DFT results

stannite-type CuMn2InSe4, -1.5% (001) biaxial strain | AM05 | maximum local spin moment: 4.120 Bohr magnetons
InGeCrF6 (P3, No. 143), +1.5% strain along the [11-20] axis, no transverse cell relaxation | LDA | maximum local spin moment: 2.699 Bohr magnetons
In2MnCdF6 (Fm-3m, No. 225) | PBEsol (remark: not the ground state) | maximum local spin moment: 4.260 Bohr magnetons
CuC4N2H4Cl2 (C2/m) | vdW-DF | maximum local spin moment: 0.486 Bohr magnetons